Calculated properties

Within HSE06, Ga2GeO4F2 (Pnma) is found to have a calculated smallest direct band-gap energy Eg,dir of 5.08 eV and a calculated band gap including spin-orbit coupling of 5.08 eV.
RuRh4Pt4 (I4/mmm) was studied in r2SCAN, where its site-resolved magnetic moment (Ru) equals 0.86 μB, its site-resolved magnetic moment (Rh) equals 0.23 μB and its site-resolved magnetic moment (Pt) equals 0.10 μB.